DFT results

CrWN2 (P-3m1, no. 164), uniaxially strained by +2% along [0001]
functional: SevenNet-l3i5 (machine-learned potential)
strain-induced change in total energy: 11.38 meV atom⁻¹
axial stress under uniaxial loading (tensile positive): 20.42 GPa

cubic perovskite CsCaCl3 (Pm-3m, no. 221), +1.5% biaxial strain parallel to (110)
functional: DFT-PBE
strain-induced change in total energy: 1.960 meV atom⁻¹
⟨σ_∥⟩ (tension positive): 0.626 GPa

ZrSn3S8 (R-3m, no. 166), +1.5% biaxial strain parallel to (0001)
functional: PET-OMAD-S+D3(BJ) (machine-learned potential)
strain-induced change in total energy: 3.070 meV atom⁻¹
⟨σ_∥⟩ (tension positive): 1.463 GPa

alpha-GeSe (Pnma, no. 62), -1% biaxial strain parallel to (100)
functional: DFT (LDA)
strain-induced change in total energy: 1.768 meV atom⁻¹
⟨σ_∥⟩ (tension positive): -1.137 GPa

As4P3Br3, two-dimensional structure, uniaxial Δa/a_0 = +1.2%, with a the shortest lattice vector
functional: PET-OMat-S (machine-learned potential)
strain-induced change in total energy: 0.858 meV atom⁻¹
in-plane uniaxial stress (+ tensile, − compressive): 0.489 N/m

rutile TiO2 (P42/mnm, no. 136), uniaxially strained by -1.5% along [001]
functional: WC
strain-induced change in total energy: 2.916 meV atom⁻¹
axial stress under uniaxial loading (tensile positive): -6.110 GPa

wurtzite CdSe (P63mc), +1.5% uniaxial strain along [0001]
functional: DFT-PBEsol
strain-induced change in total energy: 1.100 meV atom⁻¹
axial stress under uniaxial loading (tensile positive): 0.913 GPa

Sr2HfTiO6 (P4/m, no. 83), uniaxially strained by -0.5% along [001]
functional: SevenNet-0 (machine-learned potential)
strain-induced change in total energy: 0.284 meV atom⁻¹
axial stress under uniaxial loading (tensile positive): -1.388 GPa

LuScTa2O8 (C2, no. 5), -1% biaxial strain parallel to (001)
functional: MACE-MPA-0 (machine-learned potential)
strain-induced change in total energy: 1.770 meV atom⁻¹
⟨σ_∥⟩ (tension positive): -2.453 GPa

WMoN2 (Pmc21, no. 26), (100) biaxial strain, ε_∥ = +3%, ε_⊥ = 0
functional: SevenNet-l3i5 (machine-learned potential)
strain-induced change in total energy: 47.00 meV atom⁻¹
⟨σ_∥⟩ (tension positive): 23.04 GPa

Mn3PtN (R-3m, no. 166), (10-10) biaxial strain, ε_∥ = +3%, ε_⊥ = 0
functional: PET-OMat-S (machine-learned potential)
strain-induced change in total energy: 30.90 meV atom⁻¹
⟨σ_∥⟩ (tension positive): 12.30 GPa

Li2NbBiO6 (R3, no. 146), (0001) biaxial strain, ε_∥ = +4.5%, ε_⊥ = 0
functional: optB88-vdW
strain-induced change in total energy: 32.82 meV atom⁻¹
⟨σ_∥⟩ (tension positive): 8.820 GPa

HfIr2NiSi4 (Pm, no. 6), +1.6% biaxial strain parallel to (010)
functional: PET-MAD-S 1.6 (machine-learned potential)
strain-induced change in total energy: 5.180 meV atom⁻¹
⟨σ_∥⟩ (tension positive): 3.474 GPa

Ni2MnGa (I4/mmm, no. 139), uniaxially strained by -1.5% along [100]
functional: MACE-MPA-0 (machine-learned potential)
strain-induced change in total energy: 0.831 meV atom⁻¹
axial stress under uniaxial loading (tensile positive): -1.453 GPa

HfC (P63mc, no. 186), -0.5% biaxial strain parallel to (0001)
functional: revPBE
strain-induced change in total energy: 0.368 meV atom⁻¹
⟨σ_∥⟩ (tension positive): -0.730 GPa

Al4GaN5 (R3m, no. 160), +0.8% biaxial strain parallel to (0001)
functional: PET-MAD-S 1.6 (machine-learned potential)
strain-induced change in total energy: 1.916 meV atom⁻¹
⟨σ_∥⟩ (tension positive): 3.680 GPa

BaSrTi2O6 (P4/mmm), +1.2% biaxial strain in the (100) plane
functional: DFT-PBE
strain-induced change in total energy: 3.310 meV atom⁻¹
⟨σ_∥⟩ (tension positive): 3.626 GPa

zinc-blende ZnS, uniaxially strained by -2% along [111]
functional: Stillinger-Weber (force field)
strain-induced change in total energy: 1.719 meV atom⁻¹
axial stress under uniaxial loading (tensile positive): -1.441 GPa

6H-SiC (P63mc, no. 186), uniaxially strained by -0.5% along [11-20]
functional: MEAM (force field)
strain-induced change in total energy: 0.286 meV atom⁻¹
axial stress under uniaxial loading (tensile positive): -1.759 GPa

TiRuIrAl (P4mm, no. 99), uniaxially strained by +3% along [001], zero transverse strain
functional: DFT-r2SCAN
remark: doubtful
strain-induced change in total energy: 15.70 meV atom⁻¹

Sn2SiGeO8 (Immm, no. 71), +2% biaxial strain parallel to (001)
functional: rigid-ion Morse (force field)
strain-induced change in total energy: 16.40 meV atom⁻¹
⟨σ_∥⟩ (tension positive): 12.15 GPa

ZrTi4N5 (C2/m), -3% uniaxial strain along [010], other dimensions held
functional: GFN1-xTB (tight binding)
strain-induced change in total energy: 10.04 meV atom⁻¹
axial stress under uniaxial loading (tensile positive): -13.97 GPa

C, two-dimensional structure, in-plane ε_xx = ε_yy = -2.4%
functional: DFT-PBE
strain-induced change in total energy: 41.59 meV atom⁻¹
mean normal membrane stress (tension positive): -11.13 N/m

Mg3Cu5 (C222, no. 21), uniaxially strained by -2% along [001]
functional: EAM (force field)
strain-induced change in total energy: 1.137 meV atom⁻¹
axial stress under uniaxial loading (tensile positive): -1.241 GPa

In6P5As (C222), -2.4% biaxial strain in the (001) plane, other dimensions held
functional: DFT (LDA)
strain-induced change in total energy: 14.90 meV atom⁻¹
⟨σ_∥⟩ (tension positive): -4.114 GPa

MgZnW2O8 (P2), +3% biaxial strain in the (001) plane, other dimensions held
functional: PET-OMAD-S (machine-learned potential)
strain-induced change in total energy: 17.17 meV atom⁻¹
⟨σ_∥⟩ (tension positive): 7.580 GPa

MoB (I41/amd), +3% uniaxial strain along [100]
functional: PET-MAD-S 1.6 (machine-learned potential)
strain-induced change in total energy: 10.05 meV atom⁻¹
axial stress under uniaxial loading (tensile positive): 10.23 GPa

Mg2CdZnO4 (P4/mmm, no. 123), -1.5% biaxial strain parallel to (100)
functional: MACE-MPA-0 (machine-learned potential)
strain-induced change in total energy: 3.646 meV atom⁻¹
⟨σ_∥⟩ (tension positive): -3.661 GPa

Ge7Si (P3m1, no. 156), -1% biaxial strain parallel to (0001)
functional: MACE-MPA-0 (machine-learned potential)
strain-induced change in total energy: 2.505 meV atom⁻¹
⟨σ_∥⟩ (tension positive): -1.779 GPa

ZrI4 (P-43m, no. 215), (001) biaxial strain, ε_∥ = +2%, ε_⊥ = 0
functional: CHGNet 0.3.0+D3(BJ) (machine-learned potential)
strain-induced change in total energy: 2.416 meV atom⁻¹
⟨σ_∥⟩ (tension positive): 0.407 GPa

PtSSe (C2/m, no. 12), uniaxially strained by -1.5% along [001], zero transverse strain
functional: PBE+D3(BJ)
strain-induced change in total energy: 2.754 meV atom⁻¹
axial stress under uniaxial loading (tensile positive): -3.118 GPa

HfZr2TiO8 (Pm), -2.25% biaxial strain in the (100) plane, other dimensions held
functional: PET-OMat-S+D3(BJ) (machine-learned potential)
strain-induced change in total energy: 15.66 meV atom⁻¹
⟨σ_∥⟩ (tension positive): -10.41 GPa